Calculated properties

The (001) surface of Ag (Fm-3m) (12.4 Å film) was studied in PBE, where its E_surf equals 0.81 J m⁻². Measurements on Ag (Fm-3m) find a mean surface energy of 1.12 J/m² (at the melting point).
Within PBE+D3(BJ), BiIn2Sb (P4mm, tetragonal) is found to have a D(E) averaged from about 0.4 eV below to about 0.4 eV above E_F of 0.346 states/eV per atom.
Within PBEsol, the Nb_Hf defect (site 1 of 4) in Hf4N6TiZr (Cm, monoclinic) (x_Nb = 25%) is found to have a D(E) averaged from about 0.4 eV below to about 0.4 eV above E_F of 0.339 states/eV per atom.
the CoFe (010) surface (Cmmm, orthorhombic) (12.1 Å thick film) was studied in PBE, where its average nearest-neighbor distance equals 2.434 Å, its extent of the slab's atomic coordinates along the surface normal equals 10.24 Å and its min. internuclear distance equals 2.387 Å.